| Compound | Space group | Theory | Result |
|---|---|---|---|
| C1 Co3 Ta3 | #227 | r2SCAN meta-GGA | density 13.41 g cm⁻³; decomposition energy ΔE_d (compound minus competing phases) 57 meV per atom; cohesive energy per atom 6.82 eV/atom; N(E_F) 0.95 per eV per atom |
| Ba1 Ge1 Pd1 | #198 | r2SCAN meta-GGA | density 6.66 g cm⁻³; decomposition energy ΔE_d (compound minus competing phases) -106 meV per atom; N(E_F) 0.22 per eV per atom |